DFT results

| Formula | Symmetry | System | Functional | Result | observed |
|---|---|---|---|---|---|
| calcite-type BFeO3 | No. 167 | - | r2SCAN+U | density 4.23 g/cm³; energy above competing phases -20 meV/atom | density 4.28 g/cm³ (trigonal, 298 K, X-ray density) |
| TiNbMo | Fmm2 | - | r2SCAN+rVV10 | density 7.90 g/cm³; energy above competing phases 71 meV/atom; cohesive energy 5.92 eV/atom; states at Fermi level 1.17 per eV per atom | - |
| Ca2LaZn | No. 12 | - | r2SCAN+rVV10 | density 3.57 g/cm³; energy above competing phases 74 meV/atom; cohesive energy 2.67 eV/atom; states at Fermi level 0.69 per eV per atom | - |
| Br3CdRb | No. 15 | - | r2SCAN+rVV10 | density 4.51 g/cm³; energy above competing phases 45 meV/atom; cohesive energy 2.74 eV/atom | Br3CdRb (NH4CdCl3 type, Pnma): density 4.68 g/cm³ |
| NiPSr | No. 187 | Vac_Ni⁰ defect, Ni-rich | DFT (r2SCAN) | formation energy 0.71 eV | - |
| As2Ba2MnO8(001) slab | No. 14 | - | r2SCAN+U | surface energy 0.58 J/m² | - |
| CuGaMg2S4 | No. 121 | - | DFT (r2SCAN) | electrons' distance to the next band at their edge 0.70 eV; holes' least distance to the next band, among the states near their edge 0.01 eV; hole mass in the lightest direction 3.45 mₑ; hole mass in the heaviest direction 4.38 mₑ; distance from the holes' edge to the other spin's 0.00 eV; holes' distance to the next band at their edge 0.09 eV | - |
| Hf2ZrN4 | Pnma | - | r2SCAN+rVV10 | bulk modulus 221 GPa | - |
| ordered ZnSe0.875S0.125 | No. 216 | - | the study of doping limits (r2SCAN, against HSE06's band edges) | n-type doping limit below the conduction-band bottom -0.12 eV; p-type doping limit above the valence-band top -0.45 eV; lower doping limit -0.45 eV | - |
| NaYMgWO6 | P21 | - | DFT (r2SCAN) | shear modulus 78 GPa; Young's modulus 197 GPa | - |
| realgar (As4S4) | - | As_i defect | r2SCAN+rVV10, against HSE06's band edges | defect's donor level, below the conduction-band bottom 1.61 eV; defect's acceptor level, above the valence-band top 1.10 eV; defect's deepest level, from the nearer band edge 1.10 eV | - |
| As4GeSe7 | No. 164 | - | hybrid DFT (HSE06) | calculated least direct gap 0.61 eV; calculated band gap with spin-orbit coupling 0.54 eV | - |